Simulation summary

We ran r2SCAN on a thin (010)-oriented layer of Ag$_5$Sn intermetallic (thickness ≈ 9 Å, indexed as {110} in the underlying cubic cell) and found that its density of states within about 0.2 eV of the Fermi level is 0.239 states/eV per atom.
We ran TM on Cr$_4$Fe intermetallic in #12 and found that its net moment is 0.38 μB/atom.
When a (100)-oriented surface of Cu1 O1 P1 Th1 in #129 (film 5.8 angstroms in thickness) is calculated with r2SCAN, the surface energy is 1.65 J/m2.
When the neutral $\mathrm{V_{Ti}}$ defect (15-fold site) in Ti$_3$AlC (titanium aluminum carbide) in #63 (30 atoms/cell) is calculated with HSE06, the density of states within about 0.4 eV of the Fermi level is 0.500 states/eV per atom.
When the neutral $\mathrm{V_{Ba}}$ defect in BaSr$_2$Ca$_4$ intermetallic in #156 (28-atom supercell, referenced to the pure elements) is calculated with HSE06 (remark: doubtful: it includes the strain energy of another functional's geometry), the defect formation energy is 0.78 eV.
When the $\mathrm{Ag_{Mg}}$ defect in Mg$_4$As$_3$ (magnesium arsenide) in #220 (site fraction 1/16) is calculated with LDA (remark: doubtful: it includes the strain energy of another functional's geometry), the substitution energy is 1.01 eV.
We ran HSE06 on the $\mathrm{Cu_{Ti}}$ defect in CsCl-type TiRu (Cu doping level: 6.25%) and found that its density of states within about 0.4 eV of the Fermi level is 0.251 states/eV per atom.
We ran TASK on HfZr$_2$O (hafnium zirconium oxide) in #52 and found that its density of states within about 0.4 eV of the Fermi level is 0.415 states/eV per atom.
When CdSn$_2$ZnTe$_4$ (cadmium tin zinc telluride) in #2 is calculated with r2SCAN, the density of states within about 0.4 eV of the Fermi level is 0.253 states/eV per atom.
When a (100)-oriented surface of MgCu$_2$Zn$_4$ intermetallic in #139 (film 9.5 angstroms in thickness) is calculated with PBEsol, the surface energy is 1.32 J/m2.
When the (10-11) surface of AuAg4 in R-3m (9.9 Å film) is calculated with HSE06, the theoretical band gap is 0.00 eV.
We ran PBEsol on Mn$_5$B$_3$ (manganese boride) in #69 and found that its density of states within about 0.4 eV of the Fermi level is 0.857 states/eV per atom, its spin polarisation near the Fermi level is 31.58 % and its largest spin moment on one atom is 1.344 μB.
In the lab, O4 Sb1 Ta1 (stibiotantalite, Pna21) shows a density of 7.5 g/cm³ (single crystal, specific gravity). We ran r2SCAN on O4 Sb1 Ta1 in #36 and found that its density is 7.344 g/cm³, its mean distance to the nearest neighbour is 1.959 Å, its lattice constant a is 3.929 Å, its lattice constant b is 14.72 Å, its lattice constant c is 5.735 Å and its mean distance from Ta to its 2 nearest neighbours is 1.904 Å.
We ran PBEsol on Br2 H1 Tl1 in #140 and found that its hole mass (harmonic mean over directions) is 0.514 m_e, its shear modulus (Hill average) is 7.13 GPa, its Young's modulus (Hill average) is 18.89 GPa, its elastic constant C11 is 30.96 GPa and its elastic constant C12 is 18.79 GPa.
We ran r2SCAN on the $\mathrm{Zn_{Ni}}$ defect in C15 ScNi$_2$ (Zn doping level: 3.12%) and found that its lattice constant a is 6.863 Å, its mean distance from the doped site to its 6 nearest neighbours is 2.436 Å and its change in volume per atom is 0.653 %.
We ran PET-OMat-S (machine-learned potential) on Sn substituting for In (next to 1 As and 3 Sb) in InAlAsSb in P3m1 (1 in 8) and found that its substitution energy is 0.33 eV.
We ran LDA on Sb substituting for Si (8-fold site) in CaNi4Si6 in I-42m (1 in 18) (remark: doubtful: it includes the strain energy of another functional's geometry) and found that its substitution energy is 1.23 eV.
We ran TASK on the neutral $\mathrm{Fe_{Ta}}$ defect in TaMoFe$_4$ intermetallic in #216 (24 atoms/cell) and found that its density of states within about 0.4 eV of the Fermi level is 0.721 states/eV per atom, its spin polarisation near the Fermi level is 12.15 %, its net spin moment of the cell is 43.23 μB and its largest spin moment on one atom is 3.095 μB.
When a (100)-oriented surface of Ba1 F1 Mn1 P1 in #129 (film 3.9 angstroms in thickness) is calculated with r2SCAN+rVV10, the density of states within about 0.2 eV of the Fermi level is 0.238 states/eV per atom, the spin polarisation near the Fermi level is -15.72 % and the largest spin moment on one atom is 3.617 μB.
We ran HSE06 on the (10-10) surface of Ru2Ir2CuAl3 in R-3m (4.9 Å film) and found that its work function is 4.88 eV.
When a (101)-oriented surface of Sc$_2$HfRu$_3$ intermetallic in #123 (film 12.1 angstroms in thickness) is calculated with r2SCAN, the density of states within about 0.2 eV of the Fermi level is 0.609 states/eV per atom.
When a (010)-oriented surface of Ge2 Si3 Sn1 in #8 (film thickness: 6.0 Å, termination: H) is calculated with PET-OMat-S (machine-learned potential), the surface energy relative to the bulk and H2 molecules is 0.144 J/m².
When a (010)-oriented surface of FrLi$_2$As (francium lithium arsenide) in #59 (film 17.6 angstroms in thickness) is calculated with BLYP, the electron affinity is 1.88 eV.
We ran HSE06 on the neutral $\mathrm{O_{i}}$ defect in Sr$_2$Ir$_2$CuSi$_3$ (strontium iridium copper silicide) in #38 (32 atoms/cell) and found that its density of states within about 0.4 eV of the Fermi level is 0.294 states/eV per atom.